According to DD-PBE0 on HSE06 geometries, Ge on Zr's site next to Nb on Zr's site in monoclinic ZrO2 (space group P21/c) (charge -2, spin 1/2, about C1 symmetry, nucleus: Ge with 3 O at 1.95 to 2.02 Å, part of the defect, 3.09 Å from the atom with the most spin) (remark: the isotropic part lacks core polarization) has an isotropic ⁷³Ge hyperfine coupling a of 4.49 MHz and an axial ⁷³Ge hyperfine coupling b (A∥ = a + 2b) of -0.30 MHz.
At the HSE06 hybrid DFT level, In on Ge's site next to a vacancy of Ge in diamond-cubic Ge (space group Fd-3m) (at the measured lattice, charge 0, spin 1/2, about C2h symmetry, nucleus: Ge with 3 Ge at 2.46 to 2.50 Å and 1 In at 2.87 Å, with the most spin, mean of 2 alike) (remark: probably depends on the cell's size; sensitive to the k-mesh; rough, as it's sensitive to the k-mesh; the isotropic part lacks core polarization) shows an isotropic ⁷³Ge hyperfine coupling a of -97.6 MHz and an axial ⁷³Ge hyperfine coupling b (A∥ = a + 2b) of -7.67 MHz.
According to PBEsol on HSE06 geometries, Ge on Al's site next to Li on Al's site in wurtzite AlN (space group P63mc) (charge +1, spin 1, about C1 symmetry, nucleus: Ge with 4 N at 1.82 to 1.89 Å, part of the defect, 5.01 Å from the atom with the most spin) (remark: the ground state is unsure; the isotropic part lacks core polarization) has an isotropic ⁷³Ge hyperfine coupling a of 0.56 MHz and an axial ⁷³Ge hyperfine coupling b (A∥ = a + 2b) of -0.05 MHz.
At the PBEsol on HSE06 geometries level, a Ge–S defect pair (Ge<sub>Si</sub>–S<sub>Si</sub>) in diamond cubic Si (space group Fd-3m, No. 227) (charge +1, spin 1/2, about C3v symmetry, nucleus: Ge with 3 Si at 2.36 Å, part of the defect and with the most spin) (remark: the isotropic part lacks core polarization) shows an isotropic ⁷³Ge hyperfine coupling a of -19.2 MHz and an axial ⁷³Ge hyperfine coupling b (A∥ = a + 2b) of -11.9 MHz.
At the HSE06 hybrid DFT level, a Hf–Si defect pair (Hf<sub>Ge</sub>–Si<sub>Ge</sub>) in quartz-type GeO<sub>2</sub> (charge +1, spin 1/2, about C1 symmetry, nucleus: Ge with 4 O at 1.73 to 1.74 Å, 4.4 Å from the atom with the most spin) (remark: HSE06, which gave the structure, may spread the hole too far; the isotropic part lacks core polarization) shows an isotropic ⁷³Ge hyperfine coupling a of 1.35 MHz and an axial ⁷³Ge hyperfine coupling b (A∥ = a + 2b) of -0.03 MHz.
At the HSE06 hybrid DFT level, a Ge–Ge defect pair (Ge<sub>La</sub>–Ge<sub>La</sub>) in hexagonal La<sub>2</sub>O<sub>3</sub> (space group P-3m1, No. 164) (charge +1, spin 1/2, about C1 symmetry, nucleus: Ge with 4 O at 1.75 to 1.79 Å, part of the defect, 3.76 Å from the atom with the most spin) (remark: this charge is never the stable one; the isotropic part lacks core polarization) shows an isotropic ⁷³Ge hyperfine coupling a of -0.38 MHz and an axial ⁷³Ge hyperfine coupling b (A∥ = a + 2b) of -0.15 MHz.
According to DD-PBE0 on HSE06 geometries, a C–Ge defect pair (C<sub>Al</sub>–Ge<sub>Al</sub>) in sapphire (Al<sub>2</sub>O<sub>3</sub>) (charge +1, spin 1/2, about C3 symmetry, nucleus: Ge with 6 O at 1.85 to 1.93 Å, part of the defect, 3.6 Å from the atom with the most spin) (remark: the isotropic part lacks core polarization) has an isotropic ⁷³Ge hyperfine coupling a of -0.39 MHz and an axial ⁷³Ge hyperfine coupling b (A∥ = a + 2b) of -0.04 MHz.
According to HSE06 hybrid DFT, a Co-on-Si substitution in zinc-blende SiGe (an ordered alloy, charge 0, spin 1/2, about C3v symmetry, nucleus: Ge with 3 Si at 2.39 to 2.41 Å and 1 Co at 2.40 Å, 2.4 Å from the atom with the most spin, mean of 3 alike) (remark: may be spin-contaminated; the isotropic part lacks core polarization) has an isotropic ⁷³Ge hyperfine coupling a of 24.1 MHz and an axial ⁷³Ge hyperfine coupling b (A∥ = a + 2b) of 10.2 MHz.